{"formula": "HfPd3Zn2", "sg": "P4/mmm", "xc": "MACE-MPA-0 (machine-learned potential)", "V/N [Å³/atom]": 15.9}
{"formula": "AuPd2Zr", "sg": "I4/mmm", "case": "at 20 GPa", "xc": "DFT-PBEsol", "V/N [Å³/atom]": 15.0}
{"formula": "BiMg2N", "sg": "R-3m", "xc": "r2SCAN+SOC", "V/N [Å³/atom]": 17.6}
{"formula": "Zn3Cd2MgS6", "sg": "Cm", "xc": "DFT-HSE06", "V/N [Å³/atom]": 22.2}